First-principles data

Hf3Ca2O8(100) slab in C2/m, 15.7-Å-thick slab by r2SCAN -> ionization energy 4.38 eV
ordered In0.6Al0.4As0.8Sb0.2(010) slab in Imm2, 8.5-Å-thick slab by r2SCAN -> ionization energy 4.92 eV
Rb2Pt3S4 in Fmmm, (110) surface, 5.5 Å film by PBEsol -> ionization energy 3.50 eV
MnCa5P4(010) slab in Cm, 4.0-Å-thick slab by r2SCAN+rVV10 (remark: not the ground state) -> ionization energy 3.39 eV
CsLiCdO2 in P-1, (010) surface, 11.2 Å film by SCAN+rVV10 -> ionization energy 3.85 eV
SrPtPoO6 in P312, (11-20) surface, 10.8 Å film by HSE06 -> ionization energy 6.78 eV
ordered Cd0.5Hg0.5Te(100) slab in Pnma, 11.6-Å-thick slab by HSE06 -> ionization energy 5.63 eV
ordered GeHf0.5Ti0.5O3(11-20) slab in R3m, 8.4-Å-thick slab by HSE06 -> ionization energy 4.72 eV
MnS6F2 in C2/m, two-dimensional crystal, 1 ML by HSE12s (remark: not the ground state) -> ionization energy 6.55 eV
HPbOI in C2/m, two-dimensional crystal, 1 ML by LDA -> ionization energy 5.95 eV
monoclinic double perovskite NbInSr2O6(010) slab, 11.5-Å-thick slab by HISS -> ionization energy 7.31 eV
Pt3Se4Te2, substitutional bismuth on the platinum site (next to 3 Se and 3 Te) in a sheet, substituted fraction x = 1/9 by LDA (remark: doubtful) -> ionization energy 4.99 eV